{"formula": "copper aluminum ditelluride (CuAlTe2)", "case": "neutral point defect V_Al in a sheet, 36-atom cell", "xc": "LDA", "WF [eV]": 4.86}
{"formula": "Ta2TiCr3P3", "sg": "Amm2, No. 38", "xc": "rMS-RPBEl", "E_form [eV atom⁻¹]": -0.75}
{"formula": "Ca3Mg2Zn2", "case": "film, in (100) orientation,, about 11 Å thick (on the ordered crystal's own axes), with Cd for the outermost Mg", "xc": "PBEsol", "calculated bandgap energy [eV]": 0.00}
{"formula": "K2HgTe2", "sg": "C2/m, No. 12", "case": "(010) surface, 3.5 Å film", "xc": "r2SCAN", "calculated min. direct gap [eV]": 2.196}
{"formula": "In2AlP3", "sg": "C222", "case": "neutral P vacancy (next to 1 Al and 3 In), 24-atom cell, from the pure elements", "xc": "HSE06", "remark": "doubtful: it includes the strain energy of another functional's geometry", "defect formation enthalpy ΔHf [eV]": 3.19}
{"formula": "scandium(III) selenide (Sc2Se3)", "case": "2D form", "xc": "HSE06", "calculated maximum gap around the Fermi energy [eV]": 2.345, "calculated E_gap (HOMO-LUMO) [eV]": 2.345}
{"formula": "TiAu", "case": "(100) film, about 14 Å thick, with Ag for the outermost Au", "xc": "HSE06", "calculated bandgap energy [eV]": 0.00}
{"formula": "Mg4ZnIn5", "sg": "P-1, No. 2", "xc": "HSE06", "calculated bandgap energy [eV]": 0.00}
{"formula": "Ta2CN", "sg": "Cmc2_1, No. 36", "case": "(110) surface, 12.4 Å film", "xc": "HISS", "near-Fermi-level density of states (DOS, window half-width ≈ 0.2 eV) [states/eV per atom]": 0.319}
{"formula": "Rb2YScS4", "case": "film, in (11-20) orientation,, about 8 Å thick", "xc": "MS0", "calculated min. direct gap [eV]": 2.754}
{"formula": "IrPt2CuAl8", "sg": "C222, No. 21", "xc": "r2SCAN", "lattice constant a [Å]": 5.247, "unit cell dimension b [Å]": 8.385, "c-axis lattice parameter [Å]": 8.547}
{"formula": "aluminum oxide (Al2O3)", "sg": "P2_1/c, No. 14", "xc": "HSE06", "minimum distance between any two atoms [Å]": 1.802}
{"formula": "Ca3ScAu4", "sg": "P4/mmm", "xc": "r2SCAN", "lattice constant a [Å]": 3.527, "c-axis lattice parameter [Å]": 14.40, "ρ_calc [g/cm3]": 8.832, "mean nearest-neighbour distance [Å]": 3.032, "mean Au–neighbor distance (8 nearest neighbors) [Å]": 3.067}
{"formula": "Ca2LaIr", "sg": "Pnma, No. 62", "xc": "r2SCAN", "near-Fermi-level density of states (DOS, window half-width ≈ 0.4 eV) [states/eV per atom]": 0.777}
{"formula": "Zr2Ir2SiGe", "sg": "Pmn2_1, No. 31", "xc": "PBEsol", "bulk modulus B0 [GPa]": 211}
{"formula": "BaAg2GaGe", "sg": "P4/nmm", "case": "(100) surface, 4.5 Å film", "xc": "PBEsol", "remark": "doubtful", "near-Fermi-level density of states (DOS, window half-width ≈ 0.2 eV) [states/eV per atom]": 0.452}
{"formula": "AuHS", "sg": "Aem2, No. 39", "case": "neutral point defect V_Au, 48-atom cell, from the pure elements", "xc": "r2SCAN+D3(BJ)", "remark": "doubtful", "defect formation enthalpy ΔHf [eV]": 0.99}
{"formula": "HfPt2Si2", "sg": "I4/mmm, No. 139", "case": "neutral point defect V_Si, 25-atom cell", "xc": "PBEsol", "near-Fermi-level density of states (DOS, window half-width ≈ 0.4 eV) [states/eV per atom]": 0.496}
{"formula": "Hg4N2ICl", "sg": "P6_3/mmc, No. 194", "xc": "PBEsol", "second-order elastic constant C44 [GPa]": 8.97, "highest Γ-point phonon frequency of the simulation cell [cm^-1]": 695.5, "energy relative to the composition-weighted average of Hg2NCl and Hg2NI in their P63/mmc forms [meV/atom]": -3.912, "Poisson's ratio (Hill)": 0.403, "polycrystalline P-wave velocity [km/s]": 3.092, "transverse wave speed cT in a polycrystalline solid [km/s]": 1.244}
{"formula": "wurtzite-derived Zn3MoN4", "case": "point defect S_N (site 2 of 3), 1 in 16", "xc": "N12", "total spin magnetic moment of the cell [μ_B]": 1, "maximum spin magnetic moment on a single atom [μ_B]": 0.585}
{"formula": "MgAgCl3", "sg": "P21/m", "case": "(110) surface, 13.1 Å film", "xc": "r2SCAN", "calculated bandgap energy [eV]": 3.17}
{"formula": "A15 V3Pd", "sg": "Pm-3n", "xc": "r2SCAN", "E_form [eV atom⁻¹]": -0.14}
{"formula": "magnesium telluride (MgTe)", "case": "film, in (010) orientation,, about 14 Å thick", "xc": "PBEsol", "calculated min. direct gap [eV]": 2.374}
{"formula": "PtSe", "sg": "P42/m", "xc": "B3PW91", "calculated bandgap energy [eV]": 1.25}